Calculated properties

When nickel substituting for copper at the Σ5 (310)[001] symmetric tilt grain boundary in θ-CuAl2 (one solute atom per 0.91 nm²) is calculated with RPBE (remark: not checked against measurements), the minimum segregation energy over all sites, relative to a substitutional site in bulk CuAl2 (negative if bound) is -0.05 eV.
When Co substituting for Al at the coincidence interface of Al-terminated θ-CuAl2(001) with Ti(0001) (substituting for Al 1.2 Å from the interface plane, one solute atom per 1.08 nm², matched at 3:15 surface cells, rotated by 15°, Ti strained by 0.1% and -3.6%) is calculated with r2SCAN (remark: not checked against measurements; an idealized interface, with no sites tried inside the Ti; the partner has distorted; may depend strongly on the coverage; the host has moments that may be an artifact; the interface was relaxed in a higher electronic state), the segregation energy from substitutional solution in the CuAl2 bulk (negative when the solute is bound) is -0.84 eV.